DFT results

Na2ReH9 (space group Pnma, orthorhombic); r2SCAN; formation energy: -0.28 eV per atom
Sc3S2 (space group R-3m, rhombohedral); r2SCAN; number of electrons in occupied 3d states per Sc atom: 1.9; centre of gravity of the occupied Sc 3d states with respect to the Fermi energy: -2.52 eV; number of electrons in occupied 3p states per S atom: 4.8; centre of gravity of the occupied S 3p states with respect to the Fermi energy: -5.53 eV
KLu(SO4)2 (space group R-3, rhombohedral); r2SCAN shifted to the HSE06 gap; RI at 589 nm (polarization ⊥ c): 1.61; nc(589 nm): 1.63
Cs3KHg2Cl8 (space group P-3m1); r2SCAN+rVV10; density of states effective mass for electrons: 0.63 m0; effective DOS Nc (T = 300 K): 1.3e+19 cm⁻³; energy separation between the two lowest conduction bands: 0.49 eV; hole eff. mass: 3.8 m0; hole density-of-states effective mass: 6.0 m0; Nv at 300 K: 3.6e+20 cm⁻³